Hf1 Nb1 O4 (space group No. 119), under an applied pressure of 4 GPa; vdW-DF3-opt2; electronic DOS in a window of about ±0.2 eV centered on the Fermi energy 0.758 states/eV per atom
Mg2 O7 Sr1 Ti2 (space group No. 44); r2SCAN meta-GGA; V/N 11.1 Å^3/atom